{"formula": "ordered Hg0.25Zn0.75Se0.25Te0.75", "sg": "Amm2", "xc": "LDA", "bulk modulus [GPa]": 54}
{"formula": "ordered Ba0.5Sr0.5Ag2GeSi", "sg": "Amm2", "xc": "PET-OMAD-S (machine-learned potential)", "bulk modulus [GPa]": 70}
{"formula": "Sn2InAg", "sg": "P4/mmm", "xc": "PBEsol", "bulk modulus [GPa]": 56}
{"formula": "Cu2TlCsCl4", "sg": "I222", "xc": "PET-OMAD-S (machine-learned potential)", "bulk modulus [GPa]": 10}
{"formula": "ordered Zn0.25Cd0.75S0.25Se0.25Te0.5", "sg": "Cm", "xc": "PBEsol", "bulk modulus [GPa]": 50}
{"formula": "AgCuZnSiTe4", "sg": "I-4", "xc": "HSE03+SOC", "bulk modulus [GPa]": 48}
{"formula": "ordered In0.5Al0.5Se", "sg": "I4/mcm", "xc": "PBEsol", "bulk modulus [GPa]": 35}
{"formula": "Ca4As2HI", "sg": "R-3m", "xc": "PBEsol", "bulk modulus [GPa]": 32}
{"formula": "Ca2SCl2", "sg": "R-3m", "xc": "rev-vdW-DF2", "bulk modulus [GPa]": 24}
{"formula": "Al6NP4As", "sg": "P3m1", "xc": "PBEsol", "bulk modulus [GPa]": 90}
{"formula": "NbTiGe", "sg": "I4/mmm", "xc": "PBEsol", "bulk modulus [GPa]": 155}
{"formula": "K4AuHCl2", "sg": "P2/m", "xc": "MACE-MPA-0 (machine-learned potential)", "bulk modulus [GPa]": 15}